DFT results

Crystal	Case	Method	Remark	Result
clean W(110) surface	Si atom (in C5H13O2Si; bonded to 2 O and C, and to W of the surface) of reacted Si(nPr)(OMe)3 (split into C5H13O2Si (on W) and CH3O (on W)), θ = 0.67 nm⁻²	RPBE ΔSCF on r²SCAN+rVV10 geometries	its lab check passed, but had no case like this; other products may be lower	Si 2p3/2 binding energy (referenced to the Fermi level, calibrated to one measured line) 100.82 eV
Si₀.₅Ge₀.₅(100)-2×1 with 1 ML of Cl (one on every dimer atom)	Si atom (in SiH3; bonded to 3 H, and to Cl of the surface) of reacted Si2H6 (split into ClH3Si (with Cl from the slab, with no bond to the surface) and SiH3 (on Ge)), θ = 0.82 nm⁻²	HSE06 ΔSCF on r²SCAN+rVV10 geometries	its lab check passed, but had no case like this; one random arrangement of the alloy; other products may be lower	Si 2p3/2 binding energy (referenced to the vacuum level of the adsorbate-free surface, calibrated to one measured line) 106.90 eV; ΔEB(Si 2p3/2) relative to the substrate line 1.47 eV
hydroxylated α-cristobalite SiO₂(101) (single silanols, 4.9 OH/nm²)	Si atom (in C3H9O5Si; bonded to 3 O, and to O of the surface) of the adsorbed product of the step O-SiMe(OMe)2* + O3 → O-Si(OMe)2(OOOMe)* (earlier: SiMe(OMe)3 binds at O-H and loses OMe as MeOH), θ = 0.61 nm⁻²	r²SCAN ΔSCF on r²SCAN+rVV10 geometries	its lab check passed, but had no case like this; the product may have lower forms	Si 2p3/2 binding energy (referenced to the vacuum level of the adsorbate-free surface, calibrated to one measured line) 108.58 eV; ΔEB(Si 2p3/2) relative to the substrate line -0.07 eV; Si 2p3/2 BE shift from the substrate line (initial-state part only) -0.05 eV; final-state contribution to the Si 2p3/2 core-level shift relative to the substrate peak -0.02 eV
bare silicon (111) in the adatom and rest-atom (2×2) reconstruction	surface Si atom (bonded to 3 Si, and to B of the adsorbate; 1.2 Å below the adsorbate-free surface's top heavy atom) beside reacted BCl3 (split into BCl2 (on Si) and Cl (on Si)), θ = 0.65 nm⁻²	r²SCAN ΔSCF on r²SCAN+rVV10 geometries	its lab check passed, but had no case like this; the real surface's full reconstruction is left out; other products may be lower	Si 2p3/2 binding energy (referenced to the vacuum level of the adsorbate-free surface, calibrated to one measured line) 103.93 eV; ΔEB(Si 2p3/2) relative to the substrate line -0.15 eV; Si 2p3/2 BE shift from the substrate line (initial-state part only) -0.31 eV; final-state contribution to the Si 2p3/2 core-level shift relative to the substrate peak 0.16 eV
wurtzite ZnO(101̄0) fluorinated to 11.9 F/nm²	Si atom (in ClH2Si; bonded to 2 H and Cl, and to F of the surface) of reacted SiH2Cl2 (split into ClFH2Si (with F from the slab, with no bond to the surface) and Cl (on Zn)), θ = 0.75 nm⁻²	HSE06 ΔSCF on r²SCAN+rVV10 geometries	its lab check passed, but had no case like this; the surface is metastable, as it has a lower form; other products may be lower	Si 2p3/2 binding energy (referenced to the vacuum level of the adsorbate-free surface, calibrated to one measured line) 109.04 eV
bare β-Si3N4(0001)	surface Si atom (bonded to 3 N, and to N of the adsorbate; 0.2 Å below the adsorbate-free surface's top heavy atom; Si-N 1.72 to 1.77 Å, Si-adsorbate N 1.84 Å) beside intact adsorbed Sn(NMe2)4, coverage 0.67 per nm²	HSE06 ΔSCF on r²SCAN+rVV10 geometries	its lab check passed, but had no case like this; the surface is metastable, as it has a lower form	Si 2p3/2 binding energy (referenced to the vacuum level of the adsorbate-free surface, calibrated to one measured line) 107.59 eV; ΔEB(Si 2p3/2) relative to the substrate line 0.78 eV
bare Cu(111)	Si atom (bonded to 3 N and C) of intact adsorbed SiMe(NMe2)3, coverage 1.14 per nm²	RPBE ΔSCF on r²SCAN+rVV10 geometries	its lab check passed, but had no case like this; the hole is probably overscreened in this small cell	Si 2p3/2 binding energy (referenced to the Fermi level, calibrated to one measured line) 102.04 eV
bare (010) surface of NiSi (space group Pnma, b < a and b < c)	Si atom (bonded to 2 H and 2 N, and to 2 Ni of the surface) of intact adsorbed SiH2(NEt2)2, θ = 0.44 nm⁻²	PBEsol ΔSCF on r²SCAN+rVV10 geometries	its lab check passed, but had no case like this; the thin slab distorts; the surface is metastable, as it has a lower form	Si 2p3/2 binding energy (referenced to the Fermi level, calibrated to one measured line) 101.03 eV; ΔEB(Si 2p3/2) relative to the substrate line 1.27 eV